Compound	System	Theory	Remark	Result
perovskite phase of SrTiO3	(110) film at +2% biaxial strain, space group Cc, pseudocubic axes a ≤ b, single domain at 0 K and fixed strain	r²SCAN+rVV10 with PBEsol's Born charges and ε∞	this method missed its lab check; the cell is polar, so this may be a frozen ferroelectric's response; omits the quantum motion that keeps real SrTiO3 non-polar	lowest principal static permittivity 59.9; middle principal static permittivity 117; highest principal static permittivity 166
rutile TiO2 supercell (8 formula units) containing 1 oxygen vacancy and 2 Y substituting for Ti	single-domain (101) thin film coherent with SnO2, at 0 K and constant strain, energetically preferred among sampled configurations, P1 structure, axes of the rutile parent cell	DFT (PBEsol)	the same calculation in r2SCAN+rVV10 missed its lab check; undoped rutile TiO2 comes out much too soft	lowest principal static permittivity 14.2; middle principal static permittivity 44.3; highest principal static permittivity 50.7
superlattice of alternating (111) layers of perovskite SrTiO3 and SrSnO3	3/1 cation-plane sequence, zero-stress C2/m monodomain, pseudocubic convention a ≤ b ≤ c, fixed-strain response at 0 K	r²SCAN+rVV10 with PBEsol's Born charges and ε∞	this method missed its lab check; omits the quantum motion that keeps real SrTiO3 non-polar	lowest principal static permittivity 57.9; middle principal static permittivity 113; highest principal static permittivity 160
Be-substituted rocksalt MgO (1 Be_Mg per 16-f.u. cell)	zero-stress R3m structure, apc ≤ bpc ≤ cpc, single domain, fixed strain, T = 0 K	DFT (PBEsol)	the same calculation in r2SCAN+rVV10 missed its lab check; r2SCAN+rVV10 misses the rise in permittivity seen in real (Be,Mg)O films	lowest principal static permittivity 10.2; middle principal static permittivity 10.2; highest principal static permittivity 11.0
rutile cell of 8 TiO2 formula units in which tellurium replaces 2 of the titanium atoms	single SQS, relaxed to zero stress, space group Cm, ideal rutile axes a ≤ b, single domain, 0 K, constant strain	DFT (PBEsol)	the same calculation in r2SCAN+rVV10 missed its lab check; a very soft mode makes the permittivity uncertain along one axis; the cell is polar, so this may be a frozen ferroelectric's response; undoped rutile TiO2 comes out much too soft	lowest principal static permittivity 93.0; middle principal static permittivity 252; highest principal static permittivity 445
(Bi, F) co-doped rutile TiO2 with 1 Bi replacing Ti and 1 F replacing O in 8 formula units	lowest-energy config. found, zero-stress cell, s.g. Cm, ideal-rutile axes a ≤ b, monodomain, const. strain, 0 K	r²SCAN+rVV10 with PBEsol's Born charges and ε∞	this method missed its lab check; undoped rutile TiO2 comes out much too soft	lowest principal static permittivity 26.2; middle principal static permittivity 64.7; highest principal static permittivity 67.2
a (110) superlattice of rutile TiO2 and SnO2	2 and 1 cation planes in turn, stress-free, space group P2/m, the ideal rutile cell's axes a ≤ b, single domain at 0 K and fixed strain	DFT-LDA	the same calculation in r2SCAN+rVV10 missed its lab check; the rutile cell can't hold a distortion that may lower it; undoped rutile TiO2 comes out much too soft	lowest principal static permittivity 26.9; middle principal static permittivity 34.3; highest principal static permittivity 420
TiO2 with a rutile-type crystal structure	film orientation (111), coherent with RuO2 substrate, space group Cm (No. 8), ideal rutile basis with a ≤ b, single domain, temperature 0 K, constant strain	DFT (PBEsol)	the same calculation in r2SCAN+rVV10 missed its lab check; a very soft mode makes the permittivity uncertain normal to the film; its symmetry isn't settled; undoped rutile TiO2 comes out much too soft	lowest principal static permittivity 85.4; middle principal static permittivity 185; lower bound on the highest principal static permittivity 560
rutile TiO2 with 1 Be_Ti and 2 H_i per 8-f.u. cell	energetically most favorable arrangement found, no external stress, P1 space group, axes of the rutile parent cell with a ≤ b, single-domain fixed-cell response at 0 K	DFT (PBEsol)	the same calculation in r2SCAN+rVV10 missed its lab check; the rutile cell is partly reconstructed; the cell is polar, so this may be a frozen ferroelectric's response; undoped rutile TiO2 comes out much too soft	lowest principal static permittivity 47.5; middle principal static permittivity 52.7; highest principal static permittivity 77.3
anatase cell of 8 TiO2 units with 2 of its Ti sites occupied by W and 1 left vacant	lowest-energy arrangement identified, zero stress, space group P2, ideal anatase setting with a ≤ b, monodomain, clamped (constant-strain) response at 0 K	DFT-LDA	the same calculation in r2SCAN+rVV10 missed its lab check	lowest principal static permittivity 17.9; middle principal static permittivity 47.1; highest principal static permittivity 57.1